First-principles data

Ti2MnGa in P4/mmm by r2SCAN meta-GGA -> volume 15.6 Å³ per atom